Computed values

Formula	Space group	Method	Specific surface energy [J/m^2]
Nb6RhPd(100) slab	P4/mmm, No. 123	DFT (r2SCAN)	2.23